First-principles data

At the HSE level, Hg2AlGa3Se4 (mercury aluminum gallium selenide) (space group Cm) (remark: doubtful: it includes the strain energy of another functional's geometry) shows an excess enthalpy over a mechanical mixture of C2/m HgGa2Se2 and C2/m HgAl2Se2 of -4.886 meV per atom.